DFT results

* Mn<sub>3</sub>IrSi (space group #198): GAM (remark: doubtful: it includes the strain energy of another functional's geometry) ΔE<sub>f</sub> -0.4 eV atom⁻¹